Formula	Space group	Case	observed	Functional	Calculated band-gap energy [eV]
Li₃PTe₄	P4̄3m	-	-	HSE06	1.83
BaTiO₃	R3̄	constrained to the BaZrO₃ lattice	unstrained BaTiO3 (tetragonal, P4mm): band gap 3.3 eV	DD-r2SCANH	5.85
KAu3S2	P-3m1	-	-	HSE06	2.70
Fe₂Pt₂Ga	C2/m	-	-	r2SCAN	0.00
InGa₂Al₂As₅	Cm	-	-	HSE06	1.56
cadmoselite (CdSe)	-	-1% uniaxial deformation along [11̄00]	unstrained CdSe (hexagonal, P63mc): band gap 1.7 eV	M05-2X	3.81
BeTe	P42/mnm	+2% uniaxial strain along [110]	unstrained BeTe (zinc blende, F-43m): band gap 2.8 eV (300 K, indirect, optical reflection)	HISS+SOC	2.55
Ag₆AsPS₈	Pm	-0.8% uniaxial deformation along [100]	-	HSE06	1.83
FeAuF₆	R3̄	-	-	LDA+U	0.36
Pt₂As	I4/mmm	-	-	HSE06	0.00
4H-SiC	-	at 10 gigapascals	SiC (4H, P63mc) at ambient pressure: band gap 3.2 eV (300 K)	HSE12s	3.18
SiGe	P63mc	-	Si0.5Ge0.5 (alloy, amorphous): optical gap 1.43 eV (film, hydrogenated a-Si,Ge:H, about 50 at.% Ge, magnetron sputtered, Tauc plot)	LDA	0.53